First-principles data

We ran HSE06 on ScNiAl$_{4}$(110) surface (space group #11) (d$_{slab}$ = 3.8 Å) (remark: doubtful: it includes the strain energy of another functional's geometry) and found that its surface formation energy is 1.7 J/m².

When Ca$_{4}$AsP$_{7}$ (space group #8) is calculated with HSE06 (remark: doubtful: it includes the strain energy of another functional's geometry), the heat of formation is -0.8 eV/atom.

We ran PBEsol on TiZr$_{3}$Pd$_{2}$ (space group #99) and found that its elastic constant C$_{33}$ is 163.1 GPa, its elastic constant C$_{44}$ is 70.62 GPa, its Poisson's ratio (Voigt–Reuss–Hill average) is 0.335, its polycrystalline P-wave velocity is 5.096 km s⁻¹, its v$_{t}$ (polycrystal) is 2.538 km s⁻¹ and its Debye characteristic temperature from elastic data is 320.8 K.

When Pd$_{2}$Pt$_{2}$SiGe (space group #74) is calculated with PBEsol, the average nearest-neighbor distance around Si (CN = 9) is 2.596 Å.

When the (010) surface of Ti2N2S (space group Cmc21) (8.9 Å film) is calculated with PBEsol, the E$_{vac}$ − E$_{CBM}$ is 3.8 eV.

We ran SevenNet-0 (machine-learned potential) on InAlSeS (space group Cm) and found that its average volume per atom is 30 Å3/atom.

When HfNb2N (space group P4/nmm) is calculated with optB88-vdW (remark: doubtful: it includes the strain energy of another functional's geometry), the heat of formation is -0.9 eV/atom.

When a $\mathrm{Sn_{Al}}$ center in RuNiGaAl (space group #47) (25% Sn doping) is calculated with AM05, the DOS within ~0.4 eV of E$_{F}$ is 0.405 states/eV per atom.

We ran r2SCAN+D3(BJ) on a two-dimensional structure of TeSe$_{2}$ (space group #166) (number of layers: 1) and found that its ionization potential is 5.7 eV.

We ran SOGGA on Fe5PtPdNi3 (space group Amm2) and found that its calculated band gap is 0.0 eV.

When iron(II) niobate(001) surface (space group #12) (d$_{slab}$ = 17.9 Å) is calculated with r2SCAN+rVV10, the total magnetic moment per atom is 0.4 μB per atom.

We ran PBEsol+DMFT on CrGe$_{2}$(001) surface (space group #62) (d$_{slab}$ = 12.3 Å) and found that its calculated band gap is 0.0 eV.

We ran HSE06 on a $\mathrm{In_{Sn}}$ center in PtPd$_{9}$Sn$_{2}$ (space group #123) (1/4 substitution) and found that its DOS within ~0.4 eV of E$_{F}$ is 0.520 states/eV per atom.

We ran TM on a $\mathrm{Mo_{Pd}}$ center in L12 PdCu$_{3}$ (space group #221) (25% Mo doping) and found that its DOS within ~0.4 eV of E$_{F}$ is 0.629 states/eV per atom.

When Si$_{2}$GeSn (space group #10) is calculated with PET-OMat-S (machine-learned potential), the heat of formation is 0.1 eV/atom.

We ran PBEsol on CrIr$_{3}$(111) surface (space group #221) (d$_{slab}$ = 6.5 Å) (remark: doubtful) and found that its work function is 5.4 eV.

When a $\mathrm{Ni_{Pd}}$ center in Hf$_{2}$FePdCu$_{2}$Al$_{2}$ (space group #25) (1/4 substitution) is calculated with r²SCAN, the energy of substitution is 0.4 eV.

We ran GAM on Nb$_{4}$VC$_{2}$N$_{3}$ (space group #156) and found that its DOS within ~0.4 eV of E$_{F}$ is 0.526 states/eV per atom.

When Ca$_{8}$Rh (space group #225) is calculated with LDA (remark: doubtful: it includes the strain energy of another functional's geometry), the heat of formation is -0.1 eV/atom.

We ran r²SCAN on Zr substituting for La in LaNi2O4 (space group C2/c) (1 in 4) and found that its energy of substitution is -1.1 eV.

We ran PET-OMat-S (machine-learned potential) on Ca$_{2}$LaAu$_{2}$ (space group #127) and found that its lowest zone-centre optic mode frequency (negative when imaginary) is 42.14 1/cm.

When a $\mathrm{V_{Ca}}^{0}$ center in Ca$_{2}$Pt$_{4}$NiGe$_{3}$ (space group #115) (vs. pure elements, 30 atoms/cell) is calculated with PBEsol, the formation energy is 3.5 eV.

When a neutral C vacancy (site 2 of 4) in SnSi6C4Ge3 (space group Cm) (42-atom cell) is calculated with r²SCAN, the average nearest-neighbor outward relaxation at the defect site is -0.164 Å and the maximum host-atom displacement is 0.944 Å.

We ran HSE06 on cobalt diselenide(001) surface (space group #227) (d$_{slab}$ = 4.8 Å) and found that its calculated band gap is 0.0 eV. Experiment gives bulk CoSe2 (phase not stated) a band gap of 0 eV (a metal, no gap).